Computed values

rhombohedral BiAlO₃ [R3c, No. 161], biaxial ε∥ = +1.6%, (112̄0) plane | r2SCAN meta-GGA | total (electronic + ionic) dielectric constant: 39.7 [experiment: unstrained BiAlO3 (rhombohedral, R3c): static permittivity 94.2 (ceramic, 298 K)]
SnGe2SiTe8 [P-4] | r2SCAN meta-GGA (remark: doubtful: it relaxed to a cell whose proportions differ from the given one's by over 8%) | total (electronic + ionic) dielectric constant: 11.7
chalcopyrite CuBSe₂ [I4̄2d, No. 122] | DFT (PBEsol) | total (electronic + ionic) dielectric constant: 10.8
Sc2InAl2N5 [I4mm] | DFT (PBEsol) (remark: doubtful) | total (electronic + ionic) dielectric constant: 116.1
Na2MgCl4 [Cmmm] | r2SCAN meta-GGA | total (electronic + ionic) dielectric constant: 4.9
LiSiNO [R3m, No. 160] | DFT (PBEsol) | total (electronic + ionic) dielectric constant: 6.9
AgMgAsS4 [I-4] | DFT (PBEsol) | total (electronic + ionic) dielectric constant: 10.0
Be3N2 [P63/mmc] | DFT-LDA | total (electronic + ionic) dielectric constant: 19.1
Na2SrGeI6 [R3], on the lattice of Na2SrSnI6 | DFT (PBEsol) | total (electronic + ionic) dielectric constant: 13.1
CaC₂-III | r2SCAN meta-GGA | total (electronic + ionic) dielectric constant: 8.7
Rb₂LaYO₄ [P2/m, No. 10] | DFT (PBEsol) | total (electronic + ionic) dielectric constant: 18.3
weberite-type Y₃TaO₇ [C222₁, No. 20] | DFT (PBEsol) | total (electronic + ionic) dielectric constant: 23.3